crystal & symmetry & functional & result \\
\hline
AgCd2AlO4 & I-42m & DFT (PBEsol) & density of states within about 0.4 eV of the Fermi energy 0.227 states/eV per atom \\
HfZrSnTe6 & P312 & r²SCAN+D3(BJ) & calculated bandgap 0.00 eV \\
Ba2Sc2Ag2SeS5 & Cm & DFT (PBEsol) & orientationally averaged effective hole mass (harmonic average) 0.453 mₑ; Hill-averaged shear modulus G_H 30.04 GPa; VRH Young's modulus 78.13 GPa; ν (Hill average) 0.301; polycrystalline longitudinal sound velocity 4.579 km s⁻¹ \\
MnCo3 & R-3m & DFT (r2SCAN) & softest optical mode frequency at q = 0 (negative if unstable) 102.1 cm-1 \\